DFT results

[r²SCAN] CdGe2O5 in P-1: mean atomic volume = 11.2 Å³ per atom
[r²SCAN] CaAsP2 in No. 2: mean atomic volume = 21.3 Å³ per atom
[PET-OMat-S+D3(BJ) (machine-learned potential)] ScGaAl2N4 in No. 6: mean atomic volume = 11.6 Å³ per atom
[PBEsol] Cd5SSe4 in No. 71: mean atomic volume = 21.8 Å³ per atom